PBEsol+DMFT gives the barium vanadium oxide BaVO3 (space group P2_1/m, #11) (constrained to the SrVO3 lattice) a largest lasting moment of a d shell in the paramagnet of 0.988 μB and a largest instantaneous moment of a d shell of 1.591 μB. PBEsol+DMFT gives the aluminum cobalt selenide AlCoSe3 (space group Cmc2_1, #36) a largest lasting moment of a d shell in the paramagnet of 0.170 μB, a largest instantaneous moment of a d shell of 1.397 μB and a mass enhancement of the quasiparticles of 1.291. PBEsol+DMFT predicts that the Mn-Fe-Pt-Pd compound MnFe2PtPd2 (space group P2/m, #10) (remark: not the ground state) has a largest lasting moment of a d shell in the paramagnet of 3.821 μB and a largest instantaneous moment of a d shell of 3.936 μB. PBEsol+DMFT gives the Co-Cu-Al compound CoCuAl (space group F-43m, #216) a largest lasting moment of a d shell in the paramagnet of 0.475 μB, a largest instantaneous moment of a d shell of 1.486 μB and a mass enhancement of the quasiparticles of 1.647. PBEsol+DMFT gives the Co-Ru compound CoRu (space group P-3m1, #164) a largest lasting moment of a d shell in the paramagnet of 1.041 μB, a largest instantaneous moment of a d shell of 1.697 μB and a mass enhancement of the quasiparticles of 2.363. PBEsol+DMFT gives the Hf-V-Ni compound HfVNi4 (space group Pmmn, #59) (constrained to the VMoNi4 lattice) a largest lasting moment of a d shell in the paramagnet of 0.413 μB, a largest instantaneous moment of a d shell of 1.929 μB and a mass enhancement of the quasiparticles of 1.379. PBEsol+DMFT gives NiMnSe2O8 (space group P-3m1, #164) (remark: not the ground state) a largest lasting moment of a d shell in the paramagnet of 4.894 μB and a largest instantaneous moment of a d shell of 4.904 μB. PBEsol+DMFT predicts that BaRhO6I (space group P312) has a largest lasting moment of a d shell in the paramagnet of 0.017 μB and a largest instantaneous moment of a d shell of 1.033 μB. PBEsol+DMFT predicts that the titanium niobium molybdenum oxide TiNb2MoO6 (space group R3, #146) (constrained to the TiV2MoO6 lattice) has a largest lasting moment of a d shell in the paramagnet of 0.595 μB, a largest instantaneous moment of a d shell of 1.596 μB and a mass enhancement of the quasiparticles of 1.491. PBEsol+DMFT predicts that K2CuAuBr6 (space group I4/mmm) (on the lattice of K2CuAuCl6) has a largest lasting moment of a d shell in the paramagnet of 0.002 μB and a largest instantaneous moment of a d shell of 0.290 μB. PBEsol+DMFT gives PtPdSb4 (space group P4/mmm) a largest lasting moment of a d shell in the paramagnet of 0.008 μB, a largest instantaneous moment of a d shell of 0.726 μB and a mass enhancement of the quasiparticles of 1.005. PBEsol+DMFT predicts that ordered Zr0.5Ti2.5N4 (space group Cmmm, #65) has a largest lasting moment of a d shell in the paramagnet of 0.016 μB, a largest instantaneous moment of a d shell of 1.334 μB and a mass enhancement of the quasiparticles of 1.050. PBEsol+DMFT predicts that the Pt-Ni compound PtNi7 (space group P-6m2, #187) has a largest lasting moment of a d shell in the paramagnet of 0.434 μB, a largest instantaneous moment of a d shell of 1.049 μB and a mass enhancement of the quasiparticles of 2.244. PBEsol+DMFT predicts that the Co-Cu compound CoCu (space group Pmma, #51) (under 20 GPa) has a largest lasting moment of a d shell in the paramagnet of 0.839 μB, a largest instantaneous moment of a d shell of 1.569 μB and a mass enhancement of the quasiparticles of 2.303. PBEsol+DMFT predicts that the chromium zinc oxide CrZnO2 (space group R-3m, #166) has a largest lasting moment of a d shell in the paramagnet of 2.887 μB and a largest instantaneous moment of a d shell of 3.043 μB. PBEsol+DMFT predicts that the iron palladium selenide FePd2Se2 (space group Ibam, #72) (-1.6% uniaxial strain parallel to [010]) has a largest lasting moment of a d shell in the paramagnet of 0.569 μB, a largest instantaneous moment of a d shell of 1.876 μB and a mass enhancement of the quasiparticles of 1.608. PBEsol+DMFT predicts that VFeCoGa (space group F-43m) has a largest lasting moment of a d shell in the paramagnet of 0.564 μB, a largest instantaneous moment of a d shell of 1.779 μB and a mass enhancement of the quasiparticles of 1.783. PBEsol+DMFT gives the Nb-Ir-Ag-Al compound NbIrAgAl (space group P4_2/mmc, #131) a largest lasting moment of a d shell in the paramagnet of 0.155 μB, a largest instantaneous moment of a d shell of 1.721 μB and a mass enhancement of the quasiparticles of 1.089. PBEsol+DMFT gives CaPdP (space group P63/mmc) (+2% biaxial strain in the (10-10) plane, other dimensions held) a largest lasting moment of a d shell in the paramagnet of 0.030 μB, a largest instantaneous moment of a d shell of 0.682 μB and a mass enhancement of the quasiparticles of 1.018. PBEsol+DMFT gives Ca3CrN3 (space group Cmcm) a largest lasting moment of a d shell in the paramagnet of 0.857 μB, a largest instantaneous moment of a d shell of 1.830 μB and a mass enhancement of the quasiparticles of 2.760. PBEsol+DMFT gives NaRhS2 (space group P-3m1) a largest lasting moment of a d shell in the paramagnet of 0.000 μB and a largest instantaneous moment of a d shell of 1.159 μB. PBEsol+DMFT gives the Co-Ni-Sn compound Co3Ni3Sn2 (space group R3m, #160) a largest lasting moment of a d shell in the paramagnet of 1.759 μB, a largest instantaneous moment of a d shell of 1.919 μB and a mass enhancement of the quasiparticles of 1.991. PBEsol+DMFT predicts that Ti6O (space group P-31m) (+1% uniaxial strain along [0001]) has a largest lasting moment of a d shell in the paramagnet of 0.119 μB, a largest instantaneous moment of a d shell of 1.649 μB and a mass enhancement of the quasiparticles of 1.252. PBEsol+DMFT predicts that TaCoAl5 (space group P4/mmm) (on the lattice of HfCoAl5) has a largest lasting moment of a d shell in the paramagnet of 0.055 μB, a largest instantaneous moment of a d shell of 1.300 μB and a mass enhancement of the quasiparticles of 1.057.